DFT results

Q: What does SevenNet-0+D3(BJ) (machine-learned potential) give for LiBiO3 (R-3c)?
A: The C44 is 60.21 GPa.

Q: What does DFT (PBE) give for rhombohedral Li2NbO6Ta (R-3) (ε_biax = +1% in the (0001) plane) (remark: doubtful: it includes the strain energy of another functional's geometry)?
A: The E(ε) − E(0) is -2.497 meV per atom.

Task: estimate the DFT (PBE) result for CaFeP (P-6m2).
Answer: magnetic moment per atom 0.59 μ_B/atom

Task: estimate the PBE0@PBE result for hexagonal hafnium carbide (P63mc) (ε_biax = -1.5% in the (0001) plane).
Answer: calculated energy gap 2.05 eV